Q: What does r²SCAN give for Sr2LaNp3N8 [Cm]?
A: The μ_0M_s is 0.095 T and the Fermi-level spin polarization is 100 %.

Task: estimate the r²SCAN+rVV10 result for HfAgCsS<sub>3</sub> [#11].
Answer: centre of gravity of the occupied S 3p states with respect to the top of the valence band -2.77 eV